DFT results

When TlScCdF6 (thallium scandium cadmium fluoride) in P312 is calculated with PET-MAD-S 1.6 (machine-learned potential), the frequency of the lowest Γ-point optical mode (negative values denote imaginary frequencies) is 50.75 cm^-1.
We ran r2SCAN on ordered Sc0.6Al0.4N in R-3m (+1% biaxial strain parallel to (0001)) (remark: without LO-TO splitting) and found that its highest Γ-point phonon frequency is 742 cm^-1.
When Ni3SnN (nickel tin nitride) in Pm-3m (-3% biaxial strain parallel to (111)) is calculated with HISS (remark: doubtful: the k-mesh, or the interpolation on it, may be too coarse; without LO-TO splitting), the highest Γ-point phonon frequency is 582 cm^-1.
When RbKMgCl4 (rubidium potassium magnesium chloride) in I4mm is calculated with HSE06, the me* is 0.40 m_0.